In2Al4AsPSb4 [P3m1, trigonal] (lattice parameters set to Ga2Al4AsPSb4 values) was studied in DFT (PBE), where its mean NN distance equals 2.559 angstrom and its average of the 4 shortest interatomic distances from the In site equals 2.710 angstrom.